Calculated properties

rev-vdW-DF2//r2SCAN+rVV10 run on hydroxylated m-HfO2(001) [7.6 bridging OH nm⁻²], etch step *Hf + *OH + HF(g) + HF(g) → *Hf-F + HF(g) + H2O(g) (HF turning OH into H2O, with a second HF as the proton's relay), 1.06 nm² supercell (remark: not checked against measurements; a better way to the gas may need less; no saddle was found; the barrier from the intact adsorbed state is unknown) finished: overall barrier (largest rise from any state to a later one, desorption included) = 1.73 eV
rev-vdW-DF2//r2SCAN+rVV10 run on m-ZrO2(001) surface hydroxylated with 7.5 bridge-bonded OH per nm², reaction O-H* + Ta(NMe2)5 → O-Ta(NMe2)4* + HNMe2 (first ligand exchange), 1.07 nm² supercell (remark: r2SCAN+rVV10 missed its lab check on barriers; the path ends above the lowest product, and the step's own rise may be far lower) finished: overall barrier (largest rise from any state to a later one, desorption included) = 0.85 eV